Calculated properties

gaseous EtCOOH⁺, doublet, cation of: propionic acid; ωB97X-D3(BJ); Hirshfeld group charge of CH$_{3}$ 0.18 e; Hirshfeld group charge of CH$_{2}$ 0.20 e; Hirshfeld net atomic charge of the C with no bonded H neighbors 0.30 e; Hirshfeld group charge of OH 0.24 e; Hirshfeld net atomic charge of the O with no bonded H neighbors 0.09 e; integrated spin density on the CH$_{3}$ fragment (Hirshfeld partitioning) 0.04
the intermediate in the aqueous cleavage of the Si-O bond of Si(CH3)3-OSiH3 (a cluster model of a low-k organosilicate) by F⁻ with NH4⁺, 3 further explicit waters, etchant at 1 mol/L, its parts already together, associative path; at this point: adduct; ωB97M-V/SMD//B3LYP-D4; WBI of the Si–O bond to the leaving group 0.47; IAO atomic charge at the Si centre 1.55 e; leaving O atom charge (IAO) -1.01 e; Wiberg bond order of the new Si–F bond 0.31
gaseous Pt(C2H4)(CO)2, name: dicarbonyl(ethylene)platinum; B2GP-PLYP-D3(BJ)//ωB97X-D3(BJ) (remark: not checked against measurements); vertical ionization energy 9.38 eV; adiabatic IE 8.55 eV; vertical electron affinity EA_v 0.21 eV; adiabatic EA 0.39 eV; first VDE of the corresponding monoanion 0.40 eV
(001)-oriented rock-salt SrO/BaO superlattice, 3/1 periodicity in cation planes, stress-free P4/mmm structure, pseudocubic frame with a ≤ b; DFT (PBEsol) (remark: the same calculation in r2SCAN+rVV10 missed its lab check); frequency of the soft mode polarized along a 147 cm^-1; soft TO mode frequency for E ∥ b 147 cm^-1; frequency of the soft mode polarized along c 62 cm^-1; ratio of the soft-mode dielectric strength to the ionic permittivity along a 0.84; ratio of the soft-mode dielectric strength to the ionic permittivity along b 0.84; fractional soft-mode contribution to ε$_{ion}$ along c 0.93
low-density a-InGaZnO$_{4}$ model with ρ = 4.75 g·cm⁻³, O atom (bonded to 3 In; 3.97 Å from the defect) at an O vacancy holding two H (charge 0; as two H on metals; the missing O was bonded to 2 In, 1 Ga and 1 Zn; nearest metals Zn at 2.0 Å, Ga at 2.4 Å, In at 2.5 Å, In at 2.5 Å and Ga at 3.3 Å); HSE06 on r²SCAN geometries (remark: such values missed their lab check; a learned potential made the glass); ¹⁷O C_Q 3.10 MHz
isolated system of one neutral zirconium atom and one neutral antimony atom, lowest electronic state found, interaction energy divided by the bare nuclear Coulomb repulsion; scalar-relativistic r²SCAN (remark: not checked against measurements); φ(r = 0.35 Å) 0.0968; φ(r = 0.4 Å) 0.0759; φ(r = 0.45 Å) 0.0609; φ(r = 0.5 Å) 0.0501; φ(r = 0.6 Å) 0.0348; φ(r = 0.7 Å) 0.0240
1:1 complex formation in water (Ge(OH)$_{4}$ + HF ⇄ GeF(OH)$_{3}$(H$_{2}$O)); PBE0-D3(BJ)/SMD//B3LYP-D4 with 12 explicit outer waters (remark: not checked against measurements, and ωB97M-V/SMD's mean absolute error on binding constants is 1.8 log units); log K at 25 °C 0.4
zinc-blende GaAs (F-43m), Si on Ga's site, charge +1, no free-carrier scattering, 1e20 defects/cm³; PBEsol (partly with r²SCAN force constants) + T-matrix and Boltzmann transport (remark: the same calculation in r2SCAN missed its lab check on dopants that give free carriers); mean phonon-defect scattering rate at 0.5 THz (mass perturbation only) 0.0048 ns⁻¹; mean phonon-defect scattering rate at 1 THz (mass perturbation only) 0.090 ns⁻¹; mean phonon-defect scattering rate at 1.5 THz (mass perturbation only) 0.69 ns⁻¹; mean phonon-defect scattering rate at 2 THz (mass perturbation only) 4.3 ns⁻¹; mean phonon-defect scattering rate at 3 THz (mass perturbation only) 24 ns⁻¹; mean phonon-defect scattering rate at 4 THz (mass perturbation only) 3.8 ns⁻¹